{"formula": "one Fe atom on free-standing monolayer 1H-MoTe2 with O in place of one Te of the upper face", "case": "where it lands from below", "xc": "r²SCAN+rVV10", "Bader charge of Fe [e]": 0.45, "Hirshfeld moment of Fe [μB]": 2.89, "net spin moment [μB]": 4, "shortest Fe-Te distance [Å]": 2.48, "shortest Fe-Mo distance [Å]": 2.71}
{"formula": "gaseous SbOBr3⁺", "case": "doublet, cation of: tribromooxoantimony", "xc": "ωB97X-D3(BJ)", "lowest Hirshfeld spin population on one Br atom": 0.00, "highest Hirshfeld spin population on one Br atom": 0.03}
{"formula": "gaseous Mo(CO)(NH3)", "case": "name: ammine(carbonyl)molybdenum", "xc": "r²SCAN-D4//ωB97X-D3(BJ)", "remark": "not checked against measurements", "vertical ionization energy [eV]": 5.82, "adiabatic ionization energy [eV]": 5.61, "vertical electron affinity [eV]": 0.49, "adiabatic electron affinity [eV]": 0.54, "anion vertical detachment energy [eV]": 0.52}
{"formula": "solid In(tBu)3", "case": "molecular crystal, space group P21/c, 4 formula units per primitive cell", "xc": "r²SCAN-D4//rev-vdW-DF2", "remark": "the same calculation in rev-vdW-DF2 missed its lab check on differences between like compounds", "static sublimation energy (no vibrations) [kJ/mol]": 86.8, "sublimation enthalpy at 298 K (estimated as the static energy minus 2RT) [kJ/mol]": 81.8, "D4 dispersion part of the static sublimation energy [kJ/mol]": 57.4}
{"formula": "antiperovskite La3AlC", "case": "r2SCAN-relaxed structure", "xc": "HSE06 + Boltzmann transport with a constant mean free path", "remark": "not checked against measurements", "transverse orbital magnetoresistance Δρ/ρ (averaged over three axes, with field times mean free path at 100 T nm) [%]": 5.6, "transverse orbital magnetoresistance Δρ/ρ (averaged over three axes, with field times mean free path at 1000 T nm) [%]": 110, "longitudinal orbital magnetoresistance Δρ/ρ (averaged over three axes, with field times mean free path at 100 T nm) [%]": 3.0, "longitudinal orbital magnetoresistance Δρ/ρ (averaged over three axes, with field times mean free path at 1000 T nm) [%]": 23}
{"formula": "an O vacancy near the interface of amorphous HfO2 on amorphous InGaZn4O7", "case": "4.0 Å into the amorphous InGaZn4O7 from interface 1, at a site bonded to 1 In + 3 Zn", "xc": "HISS", "remark": "one site in one model; the glass itself may hold the carrier; a nearby site is lower; a lower state of another sort isn't counted; not converged with the cell's size; a lower structure may be missing; the same calculation in HSE06 missed its lab check", "transition level above valence band of amorphous InGaZn4O7 (+2/0) [eV]": 3.11}
{"formula": "HfSi", "sg": "Pnma", "case": "(201) surface, outer planes as cut: Si/HfSi/Hf/Hf at depths of 0.0/0.6/1.2/1.4 Å, axes: 6.9 × 3.8 × 5.2 Å", "xc": "r²SCAN+rVV10//rev-vdW-DF2", "remark": "not checked against measurements", "surface energy [J/m²]": 2.65}
{"formula": "amorphous In-Ga-Zn oxide (In:Ga:Zn = 2:1:2)", "case": "Ga atom (neighbours O at 1.82, 1.86 and 1.89 Å; nearest metal Zn at 2.57 Å; 4.32 Å from the defect) with the most spin in its sphere at an O vacancy holding one H (charge 0; as H on metal; the missing O was bonded to 2 In and 2 Zn; nearest metals Zn at 1.9 Å, In at 2.1 Å, In at 2.3 Å, Zn at 2.4 Å and Ga at 2.7 Å)", "xc": "LAK on r²SCAN geometries", "remark": "not checked against measurements; a learned potential made the glass; it may ionize in a larger cell; the isotropic part lacks core polarization; this form is never the stable one in HSE06", "isotropic ⁶⁹Ga hyperfine coupling [MHz]": 2636, "principal ⁶⁹Ga hyperfine value (smallest in size) [MHz]": 2556, "principal ⁶⁹Ga hyperfine value (middle in size) [MHz]": 2558, "principal ⁶⁹Ga hyperfine value (largest in size) [MHz]": 2795}